Mo2Nb [I4/mmm, no. 139] by DFT (LDA) → elastic-constant Debye temperature TD 433.9 K
ordered In0.5Al0.5Sb [P3m1, no. 156] by DFT-PBEsol → elastic-constant Debye temperature TD 228.7 K